Within r²SCAN+rVV10, magnesium tetraboride (Pnma, orthorhombic) (remark: with a line 82% as strong at 1133 cm⁻¹) is found to have a Raman shift of the strongest line from 700 to 1400 cm⁻¹ of 959 cm^-1.